Calculated properties

1. Si in Fd-3m, interstitial K at the 30° Shockley partial, Burgers vector 1/6⟨112⟩, line along ⟨110⟩, glide plane (111), core structure: glide set, with its core atoms paired along the line, one defect per 15.4 Å of line: r2SCAN meta-GGA (remark: not checked against measurements) transition level above the bulk valence band (+1/-1, in the bulk) 0.56 eV